Simulation summary

* CH2NCCH/Ru(10-11): r2SCAN+rVV10//rev-vdW-DF2 (remark: the same calculation in rev-vdW-DF2 missed its lab check on binding energies) free energy of adsorption with harmonic vibrational contributions at 200 °C and 10 Pa -3.55 eV, free energy of adsorption with harmonic vibrational contributions at 300 °C and 10 Pa -3.24 eV, free energy of adsorption with harmonic vibrational contributions at 400 °C and 10 Pa -2.94 eV
* MoOI4 adsorbed on Mo(321): r2SCAN+rVV10//rev-vdW-DF2 (remark: the same calculation in rev-vdW-DF2 missed its lab check on binding energies; some starts fell apart, so it may be short-lived) free energy of adsorption with harmonic vibrational contributions at 200 °C and 10 Pa -7.83 eV, free energy of adsorption with harmonic vibrational contributions at 300 °C and 10 Pa -7.54 eV, free energy of adsorption with harmonic vibrational contributions at 400 °C and 10 Pa -7.25 eV
* Ir(MeCp)(cod) adsorbed on Ir(211), cod: 1,5-cyclooctadiene: RPBE//rev-vdW-DF2 (remark: the same calculation in rev-vdW-DF2 missed its lab check on binding energies) free energy of adsorption with harmonic vibrational contributions at 200 °C and 10 Pa 0.36 eV, free energy of adsorption with harmonic vibrational contributions at 300 °C and 10 Pa 0.69 eV, free energy of adsorption with harmonic vibrational contributions at 400 °C and 10 Pa 1.01 eV
* RuCl3 adsorbed on Ru/Si-terminated CsCl-type RuSi(110): RPBE//rev-vdW-DF2 (remark: the same calculation in rev-vdW-DF2 missed its lab check on binding energies) free energy of adsorption with harmonic vibrational contributions at 200 °C and 10 Pa -1.24 eV, free energy of adsorption with harmonic vibrational contributions at 300 °C and 10 Pa -0.93 eV, free energy of adsorption with harmonic vibrational contributions at 400 °C and 10 Pa -0.63 eV
* SiF3N(CH3)2* on Si-terminated NiSi2(111): rev-vdW-DF2 (remark: this method missed its lab check on binding energies) free energy of adsorption with harmonic vibrational contributions at 200 °C and 10 Pa 0.79 eV, free energy of adsorption with harmonic vibrational contributions at 300 °C and 10 Pa 1.05 eV, free energy of adsorption with harmonic vibrational contributions at 400 °C and 10 Pa 1.30 eV
* SiHF3 on a NiSi(010) surface terminated by both Ni and Si atoms (indexed with b < a < c): rev-vdW-DF2 (remark: this method missed its lab check on binding energies; some starts fell apart, so it may be short-lived) free energy of adsorption with harmonic vibrational contributions at 200 °C and 10 Pa 0.76 eV, free energy of adsorption with harmonic vibrational contributions at 300 °C and 10 Pa 1.00 eV, free energy of adsorption with harmonic vibrational contributions at 400 °C and 10 Pa 1.23 eV
* CH3/IrSi(011), Si-terminated, axes b < a < c: RPBE//rev-vdW-DF2 (remark: the same calculation in rev-vdW-DF2 missed its lab check on binding energies) free energy of adsorption with harmonic vibrational contributions at 200 °C and 10 Pa -1.07 eV, free energy of adsorption with harmonic vibrational contributions at 300 °C and 10 Pa -0.84 eV, free energy of adsorption with harmonic vibrational contributions at 400 °C and 10 Pa -0.60 eV
* SiCl4/Rh(111): r2SCAN+rVV10//rev-vdW-DF2 (remark: the same calculation in rev-vdW-DF2 missed its lab check on binding energies; the slab's lower magnetic state isn't used) free energy of adsorption with harmonic vibrational contributions at 200 °C and 10 Pa 0.38 eV, free energy of adsorption with harmonic vibrational contributions at 300 °C and 10 Pa 0.60 eV, free energy of adsorption with harmonic vibrational contributions at 400 °C and 10 Pa 0.83 eV
* NH3 adsorbed on the N termination of epsilon-TaN(10-11): r2SCAN+rVV10//rev-vdW-DF2 (remark: the same calculation in rev-vdW-DF2 missed its lab check on binding energies) free energy of adsorption with harmonic vibrational contributions at 200 °C and 10 Pa -0.68 eV, free energy of adsorption with harmonic vibrational contributions at 300 °C and 10 Pa -0.46 eV, free energy of adsorption with harmonic vibrational contributions at 400 °C and 10 Pa -0.24 eV
* Al(N(CH3)2)2(EtCp) adsorbed on Al/Ir-terminated IrAl(110): rev-vdW-DF2 (remark: this method missed its lab check on binding energies) free energy of adsorption with harmonic vibrational contributions at 200 °C and 10 Pa -1.88 eV, free energy of adsorption with harmonic vibrational contributions at 300 °C and 10 Pa -1.52 eV, free energy of adsorption with harmonic vibrational contributions at 400 °C and 10 Pa -1.17 eV
* SiI3CH3 adsorbed on Si-terminated PtSi(011) (axes b < a < c): rev-vdW-DF2 (remark: this method missed its lab check on binding energies) free energy of adsorption with harmonic vibrational contributions at 200 °C and 10 Pa 0.67 eV, free energy of adsorption with harmonic vibrational contributions at 300 °C and 10 Pa 0.94 eV, free energy of adsorption with harmonic vibrational contributions at 400 °C and 10 Pa 1.20 eV
* O2 adsorbed on the (110) facet of tetragonal-phase MoSi2 terminated by molybdenum and silicon: optB88-vdW//rev-vdW-DF2 (remark: the same calculation in rev-vdW-DF2 missed its lab check on binding energies; some starts fell apart, so it may be short-lived) free energy of adsorption with harmonic vibrational contributions at 200 °C and 10 Pa -1.65 eV, free energy of adsorption with harmonic vibrational contributions at 300 °C and 10 Pa -1.40 eV, free energy of adsorption with harmonic vibrational contributions at 400 °C and 10 Pa -1.15 eV
* Al(hfac)(CH3)2 adsorbed on Al-terminated θ-CuAl2(001), hfac: hexafluoroacetylacetonate: optB88-vdW//rev-vdW-DF2 (remark: the same calculation in rev-vdW-DF2 missed its lab check on binding energies) free energy of adsorption with harmonic vibrational contributions at 200 °C and 10 Pa -1.17 eV, free energy of adsorption with harmonic vibrational contributions at 300 °C and 10 Pa -0.84 eV, free energy of adsorption with harmonic vibrational contributions at 400 °C and 10 Pa -0.52 eV
* Co(EtCp)2 adsorbed on Al/Co-terminated CoAl(110): optB88-vdW//rev-vdW-DF2 (remark: the same calculation in rev-vdW-DF2 missed its lab check on binding energies) free energy of adsorption with harmonic vibrational contributions at 200 °C and 10 Pa -0.14 eV, free energy of adsorption with harmonic vibrational contributions at 300 °C and 10 Pa 0.18 eV, free energy of adsorption with harmonic vibrational contributions at 400 °C and 10 Pa 0.49 eV
* Si-terminated TiSi(210) slab with CH3CH2CH3 adsorbed (bulk axes b < c < a): optB88-vdW//rev-vdW-DF2 (remark: the same calculation in rev-vdW-DF2 missed its lab check on binding energies) free energy of adsorption with harmonic vibrational contributions at 200 °C and 10 Pa 0.63 eV, free energy of adsorption with harmonic vibrational contributions at 300 °C and 10 Pa 0.85 eV, free energy of adsorption with harmonic vibrational contributions at 400 °C and 10 Pa 1.07 eV
* MoBr4 bound to the (001) face of β-Mo2N terminated by both molybdenum and nitrogen: RPBE//rev-vdW-DF2 (remark: the same calculation in rev-vdW-DF2 missed its lab check on binding energies) free energy of adsorption with harmonic vibrational contributions at 200 °C and 10 Pa -2.43 eV, free energy of adsorption with harmonic vibrational contributions at 300 °C and 10 Pa -2.13 eV, free energy of adsorption with harmonic vibrational contributions at 400 °C and 10 Pa -1.83 eV
* AlCpCl2 adsorbed on Al-terminated RuAl(100): r2SCAN+rVV10//rev-vdW-DF2 (remark: the same calculation in rev-vdW-DF2 missed its lab check on binding energies) free energy of adsorption with harmonic vibrational contributions at 200 °C and 10 Pa -1.05 eV, free energy of adsorption with harmonic vibrational contributions at 300 °C and 10 Pa -0.77 eV, free energy of adsorption with harmonic vibrational contributions at 400 °C and 10 Pa -0.50 eV
* CH3CCH adsorbed on N/Ti-terminated TiN(100): rev-vdW-DF2 (remark: this method missed its lab check on binding energies) free energy of adsorption with harmonic vibrational contributions at 200 °C and 10 Pa 0.67 eV, free energy of adsorption with harmonic vibrational contributions at 300 °C and 10 Pa 0.93 eV, free energy of adsorption with harmonic vibrational contributions at 400 °C and 10 Pa 1.19 eV
* CH3C(CH2)CH3 on the Al/Rh-terminated (110) surface of RhAl: optB88-vdW//rev-vdW-DF2 (remark: the same calculation in rev-vdW-DF2 missed its lab check on binding energies) free energy of adsorption with harmonic vibrational contributions at 200 °C and 10 Pa 0.41 eV, free energy of adsorption with harmonic vibrational contributions at 300 °C and 10 Pa 0.68 eV, free energy of adsorption with harmonic vibrational contributions at 400 °C and 10 Pa 0.94 eV
* SiHCl3/Cu(111): r2SCAN+rVV10//rev-vdW-DF2 (remark: the same calculation in rev-vdW-DF2 missed its lab check on binding energies) free energy of adsorption with harmonic vibrational contributions at 200 °C and 10 Pa 0.68 eV, free energy of adsorption with harmonic vibrational contributions at 300 °C and 10 Pa 0.92 eV, free energy of adsorption with harmonic vibrational contributions at 400 °C and 10 Pa 1.15 eV
* Al(C2H5)Cl2* on Al-terminated Al3Ta(110): r2SCAN+rVV10//rev-vdW-DF2 (remark: the same calculation in rev-vdW-DF2 missed its lab check on binding energies) free energy of adsorption with harmonic vibrational contributions at 200 °C and 10 Pa -0.83 eV, free energy of adsorption with harmonic vibrational contributions at 300 °C and 10 Pa -0.55 eV, free energy of adsorption with harmonic vibrational contributions at 400 °C and 10 Pa -0.28 eV
* SiI2* on Si-terminated Mo5Si3(110): r2SCAN+rVV10//rev-vdW-DF2 (remark: the same calculation in rev-vdW-DF2 missed its lab check on binding energies) free energy of adsorption with harmonic vibrational contributions at 200 °C and 10 Pa -1.75 eV, free energy of adsorption with harmonic vibrational contributions at 300 °C and 10 Pa -1.48 eV, free energy of adsorption with harmonic vibrational contributions at 400 °C and 10 Pa -1.21 eV
* AlCl2I adsorbed at the Al-terminated γ-TiAl(110) surface: optB88-vdW//rev-vdW-DF2 (remark: the same calculation in rev-vdW-DF2 missed its lab check on binding energies; some starts fell apart, so it may be short-lived) free energy of adsorption with harmonic vibrational contributions at 200 °C and 10 Pa -0.75 eV, free energy of adsorption with harmonic vibrational contributions at 300 °C and 10 Pa -0.48 eV, free energy of adsorption with harmonic vibrational contributions at 400 °C and 10 Pa -0.21 eV
* Ni(CO)4 adsorbed on Ni-terminated δ-Ni2Si(100) (axes b < a < c): optB88-vdW//rev-vdW-DF2 (remark: the same calculation in rev-vdW-DF2 missed its lab check on binding energies; some starts fell apart, so it may be short-lived) free energy of adsorption with harmonic vibrational contributions at 200 °C and 10 Pa -0.79 eV, free energy of adsorption with harmonic vibrational contributions at 300 °C and 10 Pa -0.53 eV, free energy of adsorption with harmonic vibrational contributions at 400 °C and 10 Pa -0.27 eV
* C2H6 on the Al/Ni-terminated (110) surface of NiAl: optB88-vdW//rev-vdW-DF2 (remark: the same calculation in rev-vdW-DF2 missed its lab check on binding energies) free energy of adsorption with harmonic vibrational contributions at 200 °C and 10 Pa 0.69 eV, free energy of adsorption with harmonic vibrational contributions at 300 °C and 10 Pa 0.87 eV, free energy of adsorption with harmonic vibrational contributions at 400 °C and 10 Pa 1.05 eV
* Si2Cl6 adsorbed on Si-terminated C54-TiSi2(111): optB88-vdW//rev-vdW-DF2 (remark: the same calculation in rev-vdW-DF2 missed its lab check on binding energies) free energy of adsorption with harmonic vibrational contributions at 200 °C and 10 Pa 0.67 eV, free energy of adsorption with harmonic vibrational contributions at 300 °C and 10 Pa 0.92 eV, free energy of adsorption with harmonic vibrational contributions at 400 °C and 10 Pa 1.18 eV
* CH4* on Al-terminated Al3Ti(110): r2SCAN+rVV10//rev-vdW-DF2 (remark: the same calculation in rev-vdW-DF2 missed its lab check on binding energies) free energy of adsorption with harmonic vibrational contributions at 200 °C and 10 Pa 0.68 eV, free energy of adsorption with harmonic vibrational contributions at 300 °C and 10 Pa 0.83 eV, free energy of adsorption with harmonic vibrational contributions at 400 °C and 10 Pa 0.98 eV